r²SCAN run on Sc12Cu5Sn [Immm, #71] finished: formation energy = -0.26 eV atom⁻¹
r²SCAN run on Y6RhZn [I4/mmm, #139] finished: mean Y Bader volume = 26.3 Å³, mean Rh Bader volume = 34.2 Å³, mean Zn Bader volume = 28.5 Å³
r²SCAN run on Y2IrZnC [P4/mmm, #123] finished: bulk modulus K = 119 GPa
r²SCAN run on Pd5ZnAl4 [P4/mmm] finished: hyperbolic bandwidth = 0.00 eV, average interband ε₂ between 800 and 2500 nm = 13
r²SCAN run on Ta3AlB8 [P6/mmm, #191] finished: N(EF) = 0.23 per eV per atom
r²SCAN run on Zn7Ga5 [C2/m] finished: 400–700 nm absorption cross section per volume of a sphere in water in the small-particle limit = 3.3 μm²/μm³, 700–1350 nm absorption cross section per volume of a sphere in water in the small-particle limit = 1.4 μm²/μm³
r2SCAN with spin–orbit coupling run on PbCu2SiS4 [P3221] finished: valence-band spin-splitting energy = 8 meV, coefficient α of the SOC-induced valence-band spin splitting = 0.12 eV Å, SOC-induced conduction-band spin splitting = 590 meV
r²SCAN run on Sc3NiIn5 [P-62m] finished: volume per atom = 21.2 A^3/atom